Computed values

Within transition-state theory on HSE06-D3(BJ)//r2SCAN+rVV10, the reaction [C6H6N]* + Mo(C6H6)2 → [C6H6N]Mo(C6H6)* + C6H6 at a full inhibitor layer of aniline (bound by aniline + OH* → C6H6N* + H2O; 4.5 per nm²), less one molecule per cell, on amorphous Al2O3 with 7.2 OH per 100 Å² of surface (at a gas pressure of 10 Pa, in a 1.11 nm² simulation cell) (remark: not checked against measurements; a structure isn't fully relaxed; from a constrained structure, not a true saddle; one patch of a glass that a learned potential made; the slab has a lower form; the true top may be higher; with estimated vibrations) is found to have a log10(net TOF / s⁻¹) at 150 °C, without competing reactions of -23.0, a log10(net TOF / s⁻¹) at 250 °C, without competing reactions of -18.5 and a log10(net TOF / s⁻¹) at 350 °C, without competing reactions of -15.3.

The reaction O-H* + Ru(tmm)(CO)3 → O-Ru(CO)3(tmm·H)* (Ru(tmm)(CO)3 = tricarbonyl(trimethylenemethane)ruthenium) at a full inhibitor layer of 3-hexyne (bound by hexyne + H* → C6H11*; 3.0 per nm²) on hydroxylated m-ZrO2(-111) with 4.5 bridging OH/nm² (at a gas pressure of 10 Pa, in a 1.33 nm² simulation cell) was studied in transition-state theory on HSE06-D3(BJ)//r2SCAN+rVV10 (remark: not checked against measurements; a higher saddle may lie on the way; the product can fall back, so it assumes a further step that takes 1 s; with estimated vibrations), where its log10(net TOF / s⁻¹) at 150 °C, without competing reactions equals -44.0, its log10(net TOF / s⁻¹) at 250 °C, without competing reactions equals -38.1 and its log10(net TOF / s⁻¹) at 350 °C, without competing reactions equals -34.2.

The reaction SiH(NMe2)3 → Si(NMe2)3* + H* (SiH(NMe2)3 = tris(dimethylamino)silane) at a full inhibitor layer of aniline (bound by aniline → C6H6N* + ½ H2; 1.9 per nm²) on clean (0001) surface of ruthenium (at a gas pressure of 10 Pa, in a 1.57 nm² simulation cell) was studied in transition-state theory on r2SCAN+rVV10 (remark: not checked against measurements; assumes that the H is carried off; from a constrained structure, not a true saddle; with estimated vibrations), where its log10(net TOF / s⁻¹) at 150 °C, without competing reactions equals 4.3, its log10(net TOF / s⁻¹) at 250 °C, without competing reactions equals 3.5 and its log10(net TOF / s⁻¹) at 350 °C, without competing reactions equals 2.4.

Within transition-state theory on rev-vdW-DF2//r2SCAN+rVV10, the reaction O-H* + Ru(dmbd)(CO)3 → O-Ru(CO)3(dmbd·H)* (Ru(dmbd)(CO)3 = tricarbonyl(2,3-dimethylbutadiene)ruthenium) at a full inhibitor layer of bis(dimethylamino)dimethylsilane (bound by SiMe2(NMe2)2 + H* → SiC4H12N* + C2H7N; 2.1 per nm²) on amorphous SiO2 with 4.1 OH per nm² (1.45 nm² cell, gas at 10 Pa) (remark: not checked against measurements; one patch of a glass that a learned potential made; the product can fall back, so it assumes a further step that takes 1 s; the slab has a lower form; with estimated vibrations) is found to have a log10(net TOF / s⁻¹) at 150 °C, without competing reactions of -29.9, a log10(net TOF / s⁻¹) at 250 °C, without competing reactions of -25.3 and a log10(net TOF / s⁻¹) at 350 °C, without competing reactions of -23.7.

Within transition-state theory on r2SCAN+rVV10, the reaction O-H* + Hf(NMe2)4 → O-Hf(NMe2)3* + HNMe2 (Hf(NMe2)4 = tetrakis(dimethylamido)hafnium) at a full inhibitor layer of ethanethiol (bound by EtSH + OH* → C2H5S* + H2O; 3.3 per nm²) on amorphous HfO2 with 6.7 OH per 100 Å² of surface (at a gas pressure of 10 Pa, in a 1.19 nm² simulation cell) (remark: not checked against measurements; from a constrained structure, not a true saddle; one patch of a glass that a learned potential made; with estimated vibrations) is found to have a log10(net TOF / s⁻¹) at 150 °C, without competing reactions of -9.1, a log10(net TOF / s⁻¹) at 250 °C, without competing reactions of -8.4 and a log10(net TOF / s⁻¹) at 350 °C, without competing reactions of -7.9.

The reaction Ru(tmm)(CO)3 → Ru(tmm)(CO)2* + CO (Ru(tmm)(CO)3 = tricarbonyl(trimethylenemethane)ruthenium) at a full inhibitor layer of butanethiol (bound by BuSH + OH* → C4H9S* + H2O; 2.7 per nm²), less one molecule per cell, on amorphous TiO2 with 4.1 OH per nm² (1.46 nm² cell, gas at 10 Pa) was studied in transition-state theory on HSE06-D3(BJ)//r2SCAN+rVV10 (remark: not checked against measurements; from a constrained structure, not a true saddle; one patch of a glass that a learned potential made; with estimated vibrations), where its log10(net TOF / s⁻¹) at 150 °C, without competing reactions equals -16.4, its log10(net TOF / s⁻¹) at 250 °C, without competing reactions equals -13.4 and its log10(net TOF / s⁻¹) at 350 °C, without competing reactions equals -11.4.

The reaction Ta(NtBu)(NMe2)3 → TaC10H27N4* (in which the surface's N-Si bond parts; Ta(NtBu)(NMe2)3 = (tert-butylimido)tris(dimethylamido)tantalum) on NH2/NH-terminated amorphous Si3N4 (4.3 NH2/nm², 4.3 NH/nm²) (at a gas pressure of 10 Pa, in a 1.16 nm² simulation cell) was studied in transition-state theory on r2SCAN+rVV10 (remark: this method missed its lab check on sticking probabilities; crowded by its periodic images; its edge-sharing tetrahedra may be unusually reactive; one patch of a glass that a learned potential made; other bonds change too; the product can fall back, so it assumes a further step that takes 1 s; the slab has a lower form; with estimated vibrations), where its log10(net TOF / s⁻¹) at 150 °C, without competing reactions equals -5.8, its log10(net TOF / s⁻¹) at 250 °C, without competing reactions equals -5.5, its log10(net TOF / s⁻¹) at 350 °C, without competing reactions equals -5.4 and its log10(net TOF / s⁻¹) at 450 °C, without competing reactions equals -6.2.

The reaction [C6H6N]* + Hf(NMe2)4 → NMe2* + [C6H6N]Hf(NMe2)3 (Hf(NMe2)4 = tetrakis(dimethylamido)hafnium) at a full inhibitor layer of aniline (bound by aniline → C6H6N* + ½ H2; 4.3 per nm²), less one molecule per cell, on clean NiAl(110) (at a gas pressure of 10 Pa, in a 0.92 nm² simulation cell) was studied in transition-state theory on optB88-vdW//r2SCAN+rVV10 (remark: not checked against measurements; crowded by its periodic images; from a constrained structure, not a true saddle; with estimated vibrations), where its log10(net TOF / s⁻¹) at 150 °C, without competing reactions equals -16.5, its log10(net TOF / s⁻¹) at 250 °C, without competing reactions equals -14.6 and its log10(net TOF / s⁻¹) at 350 °C, without competing reactions equals -13.3.

The reaction [C8H20NSi]* + HfCp(NMe2)3 → NMe2* + [C8H20NSi]Hf(C5H5)(NMe2)2* (HfCp(NMe2)3 = (cyclopentadienyl)tris(dimethylamido)hafnium) at a full inhibitor layer of butyl(dimethylamino)dimethylsilane (bound by SiMe2(nBu)(NMe2) → SiC8H20N* + ½ H2; 2.0 per nm²), less one molecule per cell, on clean (110) surface of tungsten (at a gas pressure of 10 Pa, in a 1.48 nm² simulation cell) was studied in transition-state theory on rev-vdW-DF2//r2SCAN+rVV10 (remark: not checked against measurements; with estimated vibrations), where its log10(net TOF / s⁻¹) at 150 °C, without competing reactions equals -24.8, its log10(net TOF / s⁻¹) at 250 °C, without competing reactions equals -21.4 and its log10(net TOF / s⁻¹) at 350 °C, without competing reactions equals -19.1.

The reaction [C2H5S]* + HfCp(NMe2)3 → NMe2* + [C2H5S]Hf(C5H5)(NMe2)2 (HfCp(NMe2)3 = (cyclopentadienyl)tris(dimethylamido)hafnium) at a full inhibitor layer of ethanethiol (bound by EtSH → C2H5S* + ½ H2; 6.1 per nm²) on clean (111) surface of copper (at a gas pressure of 10 Pa, in a 1.48 nm² simulation cell) was studied in transition-state theory on r2SCAN+rVV10 (remark: not checked against measurements; a higher saddle may lie on the way; a surface atom is drawn up, over an unknown barrier; an inhibitor lifts off the surface, over an unknown barrier; an unconfirmed saddle; the separated products may be too high; with estimated vibrations), where its log10(net TOF / s⁻¹) at 150 °C, without competing reactions equals -31.8, its log10(net TOF / s⁻¹) at 250 °C, without competing reactions equals -26.7 and its log10(net TOF / s⁻¹) at 350 °C, without competing reactions equals -23.3.

The reaction O-H* + Hf(NMe2)4 → O-Hf(NMe2)3* + HNMe2 (Hf(NMe2)4 = tetrakis(dimethylamido)hafnium) at a full inhibitor layer of aniline (bound by aniline + OH* → C6H6N* + H2O; 2.7 per nm²), less one molecule per cell, on amorphous MoO3 with an OH density of 4.1 nm⁻², as a model of native Mo oxide (at a gas pressure of 10 Pa, in a 1.46 nm² simulation cell) was studied in transition-state theory on HSE06-D3(BJ)//r2SCAN+rVV10 (remark: not checked against measurements; from a constrained structure, not a true saddle; one patch of a glass that a learned potential made; the true top may be higher; with estimated vibrations), where its log10(net TOF / s⁻¹) at 150 °C, without competing reactions equals 4.0, its log10(net TOF / s⁻¹) at 250 °C, without competing reactions equals 4.1 and its log10(net TOF / s⁻¹) at 350 °C, without competing reactions equals 4.0.

The reaction Hf(NO3)4 → Hf(NO3)3* + NO3* (with one of the surface's OH pulled off it and onto the Hf) on amorphous Ta2O5 with 4.7 OH per 100 Å² of surface (at a gas pressure of 10 Pa, in a 1.27 nm² simulation cell) was studied in transition-state theory on ωB97M-V//r2SCAN+rVV10 (remark: r2SCAN+rVV10 missed its lab check on sticking probabilities; one patch of a glass that a learned potential made; the product can fall back, so it assumes a further step that takes 1 s; the slab has a lower form; with estimated vibrations), where its log10(net TOF / s⁻¹) at 150 °C, without competing reactions equals -6.4, its log10(net TOF / s⁻¹) at 250 °C, without competing reactions equals -5.1, its log10(net TOF / s⁻¹) at 350 °C, without competing reactions equals -4.2 and its log10(net TOF / s⁻¹) at 450 °C, without competing reactions equals -3.7.

Within transition-state theory on HSE06-D3(BJ)//r2SCAN+rVV10, the reaction C3H9OSi* + H2 → C3H10OSi + H* at a full inhibitor layer of (dimethylamino)trimethylsilane (bound by SiMe3(NMe2) + H* → SiC3H9* + C2H7N; 2.7 per nm²) on a-WO3 with 4.1 OH/nm² (W native oxide model) (at a gas pressure of 10 Pa, in a 1.46 nm² simulation cell) (remark: r2SCAN+rVV10 missed its lab check on layers' densities and losses; one patch of a glass that a learned potential made; the loss may only thin the layer; with estimated vibrations) is found to have a log10(net TOF / s⁻¹) at 150 °C, without competing reactions of -25.3, a log10(net TOF / s⁻¹) at 250 °C, without competing reactions of -20.1, a log10(net TOF / s⁻¹) at 350 °C, without competing reactions of -16.5 and a log10(net TOF / s⁻¹) at 450 °C, without competing reactions of -13.9.

The reaction [C4H7O]* + Mo(cht)(CO)3 → [C4H7O]Mo(cht)(CO)2* + CO (Mo(cht)(CO)3 = tricarbonyl(cycloheptatriene)molybdenum) at a full inhibitor layer of butanal (bound by butanal → C4H7O* + ½ H2; 5.9 per nm²), less one molecule per cell, on bare Mo(110) (1.54 nm² cell, gas at 10 Pa) was studied in transition-state theory on rev-vdW-DF2//r2SCAN+rVV10 (remark: not checked against measurements; a spectator ligand has slipped on or left its metal; an unconfirmed saddle; with estimated vibrations), where its log10(net TOF / s⁻¹) at 150 °C, without competing reactions equals -32.9, its log10(net TOF / s⁻¹) at 250 °C, without competing reactions equals -27.5 and its log10(net TOF / s⁻¹) at 350 °C, without competing reactions equals -23.7.

The reaction MoCl5 → MoCl4* + Cl* at a full inhibitor layer of pyrrole (bound by pyrrole → C4H4N* + ½ H2; 3.9 per nm²), less one molecule per cell, on clean TiN(100) (at a gas pressure of 10 Pa, in a 1.78 nm² simulation cell) was studied in transition-state theory on rev-vdW-DF2//r2SCAN+rVV10 (remark: not checked against measurements; from a constrained structure, not a true saddle; the inhibitors move aside, over an unknown barrier; the product can fall back, so it assumes a further step that takes 1 s; with estimated vibrations), where its log10(net TOF / s⁻¹) at 250 °C, without competing reactions equals 4.1, its log10(net TOF / s⁻¹) at 400 °C, without competing reactions equals 3.9 and its log10(net TOF / s⁻¹) at 550 °C, without competing reactions equals 1.1.

Within transition-state theory on optB88-vdW//r2SCAN+rVV10, the reaction [C4H10O3P]* + Ru(tmm)(CO)3 → [C4H10O3P]Ru(tmm)(CO)2* + CO (Ru(tmm)(CO)3 = tricarbonyl(trimethylenemethane)ruthenium) at a full inhibitor layer of butylphosphonic acid (bound by BuPO3H2 + H* → PC4H10O3* + H2; 5.1 per nm²) on Si(100)-(2×1), with one H on each dimer atom (1.18 nm² cell, gas at 10 Pa) (remark: not checked against measurements; from a constrained structure, not a true saddle; the final products' energy is unknown; with estimated vibrations) is found to have a log10(net TOF / s⁻¹) at 150 °C, without competing reactions of -63.8, a log10(net TOF / s⁻¹) at 250 °C, without competing reactions of -51.5 and a log10(net TOF / s⁻¹) at 350 °C, without competing reactions of -43.1.